Computed values

With r2SCAN, we obtain for a Ga atom (bonded to 4 O; 3.86 Å from the defect) at an O vacancy (charge 0; the missing O was bonded to 3 Ga; nearest metals Ga at 1.1 Å, Ga at 1.7 Å, Ga at 2.6 Å, Ga at 3.1 Å and Ga at 3.5 Å) in amorphous-phase Ga₂O₃ (remark: such values missed their lab check; a learned potential made the glass) a quadrupole interaction constant C_Q of the ⁷¹Ga nucleus of -13.5 MHz and an EFG tensor asymmetry of 0.50. With r2SCAN, we obtain for a Ga atom (bonded to 5 O; 3.71 Å from the defect) at an O vacancy (charge +2; the missing O was bonded to 1 Ga and 3 Zn; nearest metals Ga at 2.3 Å, Zn at 2.6 Å, Zn at 3.1 Å, Zn at 3.5 Å and Ga at 3.6 Å) in amorphous InGaZnO4 of low density (5.53 g/cm³) (remark: such values missed their lab check; a learned potential made the glass) a quadrupole interaction constant C_Q of the ⁷¹Ga nucleus of -11.2 MHz and an EFG tensor asymmetry of 0.39. With HSE06 on r2SCAN geometries, we obtain for a Ga atom (bonded to 4 O at 1.81 to 1.92 Å) in a-In–Ga–Zn–O with cation ratio In:Ga:Zn = 1:3:2 (sample 7, generated by quenching, no defect introduced) (remark: such values missed their lab check; a learned potential made the glass) a quadrupole interaction constant C_Q of the ⁷¹Ga nucleus of 20.2 MHz.